Computed values

## O vacancy in low-density a-InGaZnO$_{4}$ (density 5.53 g/cm³), 168-atom sample no. 7
HISS + transition-state theory with r2SCAN prefactors results
remark: a learned potential made the glass; not checked against measurements; the highest saddle's energy is only estimated
log10 of the defect's diffusivity in cm²/s (at 100 °C, Fermi level at the conduction band minimum, with trapping at charge 0): -30.8
log10 of the defect's diffusivity in cm²/s (at 200 °C, Fermi level at the conduction band minimum, with trapping at charge 0): -24.4
log10 of the defect's diffusivity in cm²/s (at 300 °C, Fermi level at the conduction band minimum, with trapping at charge 0): -20.3
log10 of the defect's diffusivity in cm²/s (at 400 °C, Fermi level at the conduction band minimum, with trapping at charge 0): -17.3